Compound; Space group; System; Method; Remark; ⁶⁹Ga quadrupolar coupling constant CQ [MHz]; Integrated spin magnetization in the atom's Voronoi volume [electrons]
GaN; -; vacancy–Mn defect pair (V_Ga–Mn_Ga), charge +2, spin 5/2, about Cs symmetry, nucleus: Ga with 4 N at 1.93 to 1.94 Å, 5.57 Å from the atom with the most spin, mean of 2 alike; PBEsol on HSE06 geometries; "a state with opposed spins is lower; the ground state is unsure; not a gapped ground state in this method"; 10.4; -0.001
β-Ga2O3; C2/m; Ca replacing Ga (Ca_Ga), charge 0, spin 1/2, on the Ga site with 6 O at a mean 2.00 Å, about C1 symmetry, nucleus: Ga with 6 O at 1.94 to 2.08 Å, 4.41 Å from the atom with the most spin; PBEsol on HSE06 geometries; -; 11.4; 0.000